Calculated properties

Bi4Ge3O12 in I-43d / r²SCANh / calculated least direct gap: 5.00 eV / calculated band gap with spin-orbit coupling: 4.50 eV / density: 7.09 g/cm³ / energy above competing phases: -29 meV/atom [measured: band gap 4.1 eV (eulytite, 298 K, approximate), density 7.13 g/cm³ (298 K)]
SrB2S4 in P2_1/c / DFT-HSE06 / calculated least direct gap: 3.82 eV / calculated band gap with spin-orbit coupling: 3.82 eV
Cd2TeO5 in P21/c / DFT-HSE06 / calculated least direct gap: 2.28 eV
Sr2TaVO6 in I4/m / DFT-r2SCAN / calculated least direct gap: 0.18 eV
Cd2SnGeN4 in Pmn21 / DFT-HSE06 / calculated least direct gap: 1.00 eV / calculated band gap with spin-orbit coupling: 1.00 eV / density: 6.90 g/cm³ / energy above competing phases: 190 meV/atom
Li2TiF6 in P4_2/mnm / DFT-HSE06 / calculated least direct gap: 6.90 eV / density: 3.01 g/cm³ / energy above competing phases: -33 meV/atom
Sn3WO6 in P-1 / DFT-HSE06 / calculated least direct gap: 1.98 eV / calculated band gap with spin-orbit coupling: 1.78 eV / density: 6.48 g/cm³ / energy above competing phases: 124 meV/atom
Cr2SiO4 in Fddd / r²SCANh / calculated least direct gap: 3.58 eV / density: 4.27 g/cm³ / energy above competing phases: 56 meV/atom
Mn2Ge3O8 in C2/m / DFT-HSE06 / calculated least direct gap: 3.34 eV / density: 5.45 g/cm³ / energy above competing phases: 6 meV/atom
Ag2MgSiS4 in I-42m / DFT-HSE06 / calculated least direct gap: 2.73 eV
K2Zn3O4 in C2/c / DFT-HSE06 / calculated least direct gap: 3.06 eV / density: 4.22 g/cm³ / energy above competing phases: -18 meV/atom
La6BO6N3 in Cmcm / DFT-HSE06 / calculated least direct gap: 2.02 eV
Ba2VO4 in P2_1/c / DFT-HSE06 / calculated least direct gap: 2.61 eV
BaSrPb2O6 in Pmc2_1 / DFT-HSE06 / calculated least direct gap: 1.14 eV
Zn2TaN3 in Cmc2_1, spin-restricted / DFT-HSE06 / calculated least direct gap: 0.67 eV / density: 7.03 g/cm³
LiAlTe2 in I-42d / DFT-HSE06 / calculated least direct gap: 3.09 eV / calculated band gap with spin-orbit coupling: 2.85 eV